{"formula": "1L-PtSe2/1L-WTeS", "xc": "r2SCAN+rVV10 with HSE06 band edges", "remark": "this method failed a lab check: barrier for holes", "valence band lineup (WTeS measured from PtSe2) [eV]": -0.171}
{"formula": "SnSe2 on TeO2", "xc": "r2SCAN+rVV10 with HSE06 band edges", "remark": "this method failed a lab check: barrier for holes", "valence band lineup (TeO2 measured from SnSe2) [eV]": -0.133}
{"formula": "1L-SnS/1L-In2Se3-oct", "xc": "r2SCAN+rVV10 with HSE06 band edges", "remark": "unreliable, as it has next to no gap; this method failed a lab check: barrier for holes", "valence band lineup (In2Se3-oct measured from SnS) [eV]": -1.072}
{"formula": "1L-TiNBr/1L-arsenene", "xc": "r2SCAN+rVV10 with HSE06 band edges", "remark": "unreliable, as it has next to no gap; this method failed a lab check: barrier for holes", "valence band lineup (arsenene measured from TiNBr) [eV]": 0.991}